Calculated properties

crystal & system & method & remark & result \\
\hline
cyclic CCCCHCHCH adsorbed on the Mo(321) surface & - & rev-vdW-DF2 & this method missed its lab check & formation energy (against CH4(g) and H2(g)) 5.32 eV \\
the aqueous oxidation of the Si-H bond of SiH-H on an edge of a ten-atom cage cut from silicon and capped with H, as on a (100) face (a cluster model of silicon) by peracetic acid & 3 further explicit waters, etchant at 1 mol/L, multistep oxidation & ωB97M-V/SMD//B3LYP-D4 & this method missed its lab check & gas-phase electronic part of the Gibbs energy barrier at 25 °C 93.0 kJ/mol; continuum solvation part of the Gibbs energy barrier at 25 °C -14.2 kJ/mol; zero-point part of the Gibbs energy barrier at 25 °C -1.1 kJ/mol; thermal enthalpy part of the Gibbs energy barrier at 25 °C 0.4 kJ/mol; entropic (-TΔS) part of the Gibbs energy barrier at 25 °C 56.5 kJ/mol \\